Simulation summary

1. FePd2Al3 in P-3m1: DFT (r2SCAN) (remark: not the ground state) density of electronic states g(E) within roughly 0.4 eV on either side of the Fermi level 0.410 states/eV per atom, electron spin polarization in an energy window around E_F -17.63 %, highest zone-center phonon frequency of the computed cell 307.0 1/cm, largest local spin magnetic moment μ_spin 1.871 μB, alloy formation enthalpy from the Pm3̄m parent compounds FeAl and PdAl -17.49 meV per atom
2. xenon dichloride in No. 139: HSE06+D3 (remark: doubtful: two programs disagree under rVV10) calculated minimum direct band gap 4.746 eV
3. Ge₂LaNbO₆ in No. 146: hybrid DFT (HSE06) calculated E_gap 3.46 eV
4. ordered Ga₀.₇₅In₀.₂₅N in No. 160: r²SCAN+D3(BJ)-ATM lowest ω_opt(Γ) (< 0 if imaginary) 75.71 1/cm
5. delta′-niobium nitride in No. 194, (112̄0) biaxial strain, ε_∥ = +1%, ε_⊥ = 0: PET-OMat-S (machine-learned potential) E(ε) − E(0) 5.125 meV per atom, mean in-plane stress σ_∥ (positive = tensile) 7.366 GPa
6. Al₃VZr₂ in No. 166: DFT-PBEsol lowest ω_opt(Γ) (< 0 if imaginary) 132.3 1/cm
7. GeSi₆C₇ in No. 160: hybrid DFT (HSE06) calculated E_gap 2.57 eV
8. CdAu₃ in No. 221: DFT (r2SCAN) intrinsic resistivity at 300 K 6.4 micro-ohm cm